{"formula": "Ba2LuBiAu2Te6", "sg": "C2/m", "xc": "MVS", "electron effective mass [m0]": 0.35}
{"formula": "potassium cyanide", "sg": "Pmmn, orthorhombic", "xc": "r2SCAN", "ΔE_f [eV per atom]": -0.41, "lab value": "KCN (Fm-3m): formation enthalpy -113 kJ/mol (298 K)"}
{"formula": "Al8P5As3", "sg": "Amm2", "xc": "PBEsol", "calculated smallest valence-to-conduction band gap at the same k-point [eV]": 1.317}
{"formula": "V2FeNi3", "sg": "P4/mmm, tetragonal", "case": "constrained to the Mn2FeNi3 lattice", "xc": "PBEsol+DMFT", "largest persistent d-electron local moment in the paramagnet [μB]": 1.925, "largest instantaneous d-shell magnetic moment [μB]": 2.425}
{"formula": "magnesium orthotitanate", "sg": "Imma, orthorhombic", "case": "biaxial ε_∥ = -0.8%, (010) plane", "xc": "HSE06", "mean atomic volume [Å3/atom]": 10.5}
{"formula": "Ca3Ga3Si2SbO14", "sg": "P321, trigonal", "case": "biaxial ε_∥ = -1.5%, (0001) plane", "xc": "HSE06", "calculated smallest valence-to-conduction band gap at the same k-point [eV]": 5.705, "energy difference ΔE with respect to the unstrained lattice [meV per atom]": 3.674, "mean biaxial stress (tension positive) [GPa]": -2.976}
{"formula": "Hf4Co3Au", "sg": "Pm", "case": "on the lattice of Hf4Pt3Au", "xc": "HSE06", "calculated band gap [eV]": 0.00}
{"formula": "Ca3Y3As2PS3", "sg": "Cm, monoclinic", "xc": "PET-MAD-S 1.6 (machine-learned potential)", "mean atomic volume [Å3/atom]": 24.1}
{"formula": "CoMoSe4", "sg": "P2/c, monoclinic", "xc": "PBEsol", "Debye temperature derived from elastic moduli [K]": 379.6}
{"formula": "C6H10N4O", "sg": "P-1", "case": "at 0.5 GPa", "xc": "rVV10", "electron effective mass [m0]": 2.53}
{"formula": "montroydite (HgO)", "sg": "Pnma", "case": "+0.75% uniaxial strain along [100]", "xc": "rev-vdW-DF2", "electron effective mass [m0]": 1.16}
{"formula": "AlW3", "sg": "Immm", "xc": "PBEsol", "DOS near E_F (about ±0.2 eV) [states/eV per atom]": 0.653, "avg. Fermi velocity v_F [10⁵ m/s]": 4.092}